Computed values

At the GW (G₀W₀@r2SCAN) level, cubic Ca₃AsN shows a computed Eg of 2.0 eV. At the HSE06 hybrid DFT level, gugiaite (Ca₂BeSi₂O₇) shows a computed Eg of 6.9 eV. At the HSE06 hybrid DFT level, K3CaCd2F9 (space group P-3m1) shows a computed Eg of 6.2 eV. At the HSE06 hybrid DFT level, GaSb₃(PO₄)₆ (space group R3) shows a computed Eg of 4.9 eV. At the HSE06 hybrid DFT level, Al5Sb3Te3 (space group Pmm2) shows a computed Eg of 1.5 eV. According to r2SCAN meta-GGA, HfTiSbP (space group P6₃mc) has a computed Eg of 0.0 eV. At the HSE06 hybrid DFT level, Rb₃AuGe₄ (space group Pmmn) shows a computed Eg of 1.3 eV. According to HSE06 hybrid DFT, K₄RuO₅ (space group C2) has a computed Eg of 2.7 eV. At the HSE06 hybrid DFT level, KSr(CO₃)₂ (space group C2/c) shows a computed Eg of 0.0 eV. At the HSE06 hybrid DFT level, Au(BF₄)F (space group P4/n) shows a computed Eg of 2.6 eV. At the HSE06 hybrid DFT level, CsCo₂S₂ (space group I4/mmm) shows a computed Eg of 0.0 eV. At the HSE06 hybrid DFT level, Lu₂MoO₆ (space group I4₁/acd) shows a computed Eg of 3.5 eV.